r2SCAN+rVV10 predicts that orthorhombic BiGaLaSb (C2221) has an a* minus b* in the CIE L*a*b* colour space of 2.1.